Q: What does r²SCAN+rVV10 give for an In atom (in CH5InN; bonded to N and C, and to 2 O of the surface) of the adsorbed product of the step O-InMe2* + NH3 → O-InMe(NH2)* + CH4 (earlier: InMe3 binds at O-H and loses Me as CH4) on low-cristobalite SiO2 (101) facet terminated by single silanols at 4.9/nm² (θ = 0.61 nm⁻²) (remark: the product may have lower forms)?
A: The d_In-N is 2.10 Å, the d_In-C is 2.13 Å, the shortest In–O_surf bond distance is 2.06 Å, the d_max(In–O) to the surface is 2.33 Å and the vertical offset Δz from the highest non-H atom of the pre-adsorption surface is 1.1 Å.